Ta₄B₃Sn (P6₃/mmc), neutral antisite tin on the tantalum sublattice (6-fold site), 48 atoms per supercell
functional: DFT (r2SCAN)
DOS within ~0.4 eV of E_F: 0.260 states/eV per atom

SnAuPt₄ (P2₁/m), (001) facet, 6.9 Å thick film
functional: hybrid DFT (HSE06)
DOS within ~0.2 eV of E_F: 0.668 states/eV per atom

Ag13Al2Ga11O26 (P-1), close pair
functional: hybrid DFT (HSE06)
minimum Al–Al separation: 2.940 angstrom

beta-Cr₂N (P-31m), titanium substituting for chromium, 1/18 substitution
functional: OFR2
remark: doubtful: it includes the strain energy of another functional's geometry
substitution energy: -1.70 eV

SnPbS₂ (C2/m), neutral sulfur monovacancy (site 4 of 4), 48-site supercell, all Δμ = 0 relative to the elemental phases
functional: vdW-DF3-opt1
remark: doubtful: it includes the strain energy of another functional's geometry
formation energy E_f: 2.58 eV

ScCaSb (P4/nmm), neutral scandium monovacancy, 24 atoms per supercell
functional: r2SCAN+SOC
DOS within ~0.4 eV of E_F: 0.817 states/eV per atom

Nb2Pt9Au (P4/mmm), neutral H interstitial, 24-atom cell
functional: DFT (r2SCAN)
maximum atomic displacement in the host lattice: 0.112 angstrom

Ge₉Si₇ (Cm), neutral germanium monovacancy (site 3 of 9), 48 atoms per supercell
functional: hybrid DFT (HSE06)
computed width of the largest electronic gap close to E_F: 0.336 eV
computed highest occupied to lowest unoccupied eigenvalue gap: 0.000 eV

MgMnO2 (C2/m), neutral Mg vacancy, 32-atom cell, from the pure elements
functional: SOGGA11
remark: doubtful: it includes the strain energy of another functional's geometry
formation energy E_f: 2.26 eV

Bi₈Pd₃Pt (R-3), (0001) facet, 7.8 Å thick film
functional: optB88-vdW
remark: doubtful: it includes the strain energy of another functional's geometry
surface energy σ: 0.83 J m⁻²

Mo₂WS₅Te (P3m1), neutral antisite molybdenum on the tungsten sublattice, 63-site supercell, all Δμ = 0 relative to the elemental phases
functional: rev-vdW-DF2
remark: doubtful: it includes the strain energy of another functional's geometry
formation energy E_f: -0.14 eV

Zn₄Cu₂La (I4/mmm), (101) facet, 4.0 Å thick film
functional: DFT (PBEsol)
surface energy σ: 1.40 J m⁻²

In2TeS4 (I4/m), (100) surface, 10.9 Å film
functional: hybrid DFT (HSE06)
VBM depth below vacuum: 6.72 eV

IrSbAs (P2₁/c), (001) facet, 14.7 Å thick film
functional: DFT (PBEsol)
work function: 4.67 eV

Ge2SbS3 (P-1), neutral Sb vacancy, 36-atom cell
functional: HISS
DOS within ~0.4 eV of E_F: 0.160 states/eV per atom

Ni₂WTiSi₂ (P2₁/m)
functional: SevenNet-0 (machine-learned potential)
volume per atom: 13.1 Å³ per atom